Calculated properties

We ran DFT (r2SCAN) on tetragonal EuMg₂Au₄ (space group I4/mmm) and found that its formation energy from the elements is -0.69 eV per atom.

When Zn2(NH2)F3 (space group Pmn21) is calculated with DFT (r2SCAN), the formation energy from the elements is -1.62 eV per atom.

When monoclinic Co₂F₅ (space group C2/c) is calculated with r2SCAN+U, the formation energy from the elements is -2.19 eV per atom.

When inverse spinel magnesium orthotitanate (space group Imma) is calculated with hybrid DFT (HSE06), the formation energy from the elements is -2.99 eV per atom. Experiment gives Mg2TiO4 (Fd-3m) a formation enthalpy of -2164 kJ/mol, or -3.2046 eV/atom (298 K).

We ran DFT (r2SCAN) on delta-MoN (space group P63mc) (no spin) and found that its formation energy from the elements is -0.51 eV per atom. As measured, MoN (phase not stated) has a formation enthalpy of -17 kcal/mol.

When trigonal Ag₃InF₆ (space group P-31c) is calculated with r2SCAN+rVV10, the formation energy from the elements is -1.80 eV per atom.

When triclinic TlBi₁₅O₈F₃₂ (space group P1) is calculated with r2SCAN+rVV10, the formation energy from the elements is -2.35 eV per atom.

When triclinic Pd₁₅As₂ (space group P-1) (spin polarisation off) is calculated with DFT (r2SCAN), the formation energy from the elements is -0.16 eV per atom.

We ran r2SCAN+rVV10 on In32GeBi30Te (space group P4mm) and found that its formation energy from the elements is -0.03 eV per atom.

When monoclinic Sr₂GaPaO₆ (space group P2₁/c) (spin polarisation off) is calculated with DFT (r2SCAN), the formation energy from the elements is -3.19 eV per atom.

We ran DFT (r2SCAN) on tetragonal K₄Si₅O₁₂ (space group I-4) and found that its formation energy from the elements is -2.72 eV per atom.

When rhombohedral Ti₂₈CuC₂₄ (space group R-3) (spin polarisation off) is calculated with DFT (r2SCAN), the formation energy from the elements is -0.93 eV per atom.

We ran r2SCAN+rVV10 on VTc2Ga (space group Fm-3m) and found that its formation energy from the elements is -0.32 eV per atom.

When rhombohedral manganese titanate (space group R3c) is calculated with hybrid DFT (HSE06), the formation energy from the elements is -2.71 eV per atom. Measurements on MnTiO3 (R-3) find a formation enthalpy of -1355.6 kJ/mol (298 K).

We ran r2SCAN+rVV10 on triclinic RbNaLi₆Si₈O₂₀ (space group P1) and found that its formation energy from the elements is -2.77 eV per atom.

When monoclinic Sc₂Hf₅Ti₂N₁₀ (space group C2/m) is calculated with DFT (r2SCAN), the formation energy from the elements is -1.96 eV per atom.